We ran r²SCAN+rVV10 on the etch step (*O)2SiF2 + Cl2(g) → (*O)SiClF2 + *OCl (Cl2 breaking the Si-O back bond; once the site has reacted with 1 HF) on non-crystalline SiO2 with free OH at an areal density of 1.4 nm⁻² (fourfold-coordinated Si, initially 1.58/1.58 Å from its F neighbors and 1.59/1.60 Å from its O neighbors, 1.59 Å bond dissociates, 1.45 nm² simulation cell) (remark: one patch of a glass that a learned potential made; one site of one small amorphous model; the surface is metastable, as it has a lower form; charges from the smooth valence density) and found that its net atomic charge of the reacting O in the TS from Bader analysis is -1.16 e and its net atomic charge of the reacting Si in the TS from Bader analysis is 3.20 e.